compound; symmetry; case; theory; result
Al₆CoNiRu₄ (010) surface; Cmmm, No. 65; 18.5 Å slab; DFT (PBEsol); "density of states within about 0.2 eV of the Fermi level 0.641 states/eV per atom; spin polarisation near the Fermi level -7.12 %; largest spin moment on one atom 0.338 μB"
WCoAl; P3112; (0001) surface, 8.5 Å film; DFT (LDA); density of states within about 0.2 eV of the Fermi level 0.676 states/eV per atom
NbW; Cmme; -; DFT (PBEsol); density of states within about 0.2 eV of the Fermi level 0.643 states/eV per atom
Cu3Sn; -; (0001) film, about 9 Å thick; DFT (PBEsol); density of states within about 0.2 eV of the Fermi level 0.286 states/eV per atom